Calculated properties

Calculations on the Cd4ZnS5(11-23) surface in R3m, rhombohedral with r2SCAN meta-GGA yield a surface formation energy of 0.55 J/m². Calculations on the CaNi3(CO3)4(01-12) surface in R32, rhombohedral with r2SCAN+U yield a surface formation energy of 0.76 J/m². With r2SCAN+rVV10, we obtain for the In2GeSe(211) surface in I-42d, tetragonal a surface formation energy of 0.65 J/m². Calculations on the (201) surface of Cd4OF6 in P42/nmc with r2SCAN meta-GGA yield a surface formation energy of 0.57 J/m². Calculations on the γ-nitrogen(100) surface with r2SCAN+rVV10 yield a surface formation energy of 0.05 J/m². Calculations on the Cu2ZnSnTe2Se2(111) surface in P1, triclinic with r2SCAN+rVV10 (remark: may be polar) yield a surface formation energy of 0.52 J/m². Calculations on the V13Re2(1-21) surface in P-1, triclinic with r2SCAN meta-GGA yield a surface formation energy of 2.75 J/m². Calculations on the BaAlGe(11-22) surface in P-6m2, hexagonal with r2SCAN meta-GGA yield a surface formation energy of 0.68 J/m². With r2SCAN meta-GGA, we obtain for the Sc3InN2(10-11) surface in P6_3/mmc, hexagonal a surface formation energy of 1.49 J/m². Calculations on the (111) surface of RbLaSi(CN2)4 in I-4 with r2SCAN+rVV10 (remark: perhaps lowered by a distortion) yield a surface formation energy of 0.73 J/m². Calculations on the BaZn2Ge2(112) surface in I4/mmm, tetragonal with r2SCAN meta-GGA yield a surface formation energy of 0.68 J/m². With r2SCAN+rVV10, we obtain for the In5Te6(131) surface in C2/m, monoclinic a surface formation energy of 0.36 J/m². Calculations on the Hg2SnSiP4(114) surface in I-4, tetragonal with r2SCAN meta-GGA yield a surface formation energy of 0.64 J/m². Calculations on the SnNbO4(100) surface in Cm, monoclinic with r2SCAN meta-GGA (remark: perhaps lowered by a distortion) yield a surface formation energy of 0.67 J/m². With r2SCAN meta-GGA, we obtain for the ScHf3(20-21) surface in P6_3/mmc, hexagonal a surface formation energy of 1.84 J/m². Calculations on the (011) surface of Nb8Ru in Fmmm with r2SCAN+rVV10 yield a surface formation energy of 2.91 J/m². Calculations on the (10-10) surface of InSn2Te3 in P-3m1 with r2SCAN+rVV10 yield a surface formation energy of 0.41 J/m². With r2SCAN+rVV10, we obtain for the BiSc2O2(103) surface in I4/mmm, tetragonal a surface formation energy of 0.98 J/m². With r2SCAN+rVV10, we obtain for the CuAu-I InAlAs2(100) surface a surface formation energy of 0.83 J/m². Calculations on the Ba2Ru3O10(100) surface in C2/m, monoclinic with r2SCAN meta-GGA yield a surface formation energy of 0.62 J/m². Calculations on the (041) surface of ThAl4Si2 in Cmmm with r2SCAN meta-GGA yield a surface formation energy of 0.99 J/m². Calculations on the Cu2PSe3(101) surface in Imm2, orthorhombic with r2SCAN meta-GGA yield a surface formation energy of 0.19 J/m². Calculations on the Zn2Sn2As3P(20-1) surface in C2, monoclinic with r2SCAN+rVV10 (remark: may be polar) yield a surface formation energy of 0.99 J/m². Calculations on a (001) slab of Ca2YW2O8(AsO4) in I4_1/a, tetragonal with r2SCAN+rVV10 yield a surface formation energy of 0.71 J/m².